DFT-r2SCAN run on BaCaPtAs2 (space group C2/m, No. 12), nonmagnetic calculation finished: average volume per atom = 25.9 Å^3/atom